- decomposition of surface-bound cyclo[C(C(C)(CH3))CHCHC(CH3)CHCH] to adsorbed cyclo[C(C(C)(CH3))CHCHC(CH2)CHCH] and adsorbed H over Ru(0001): rev-vdW-DF2 (remark: this method missed its lab check) Ea from the adsorbed reactant 0.54 eV
- ring opening of adsorbed cyclo[C(CH3)(O)CHCHCHCHCH] to CH3C(O)CHCHCHCHCH* on Mo(110): optB88-vdW//rev-vdW-DF2 (remark: the same calculation in rev-vdW-DF2 missed its lab check) Ea from the adsorbed reactant 0.52 eV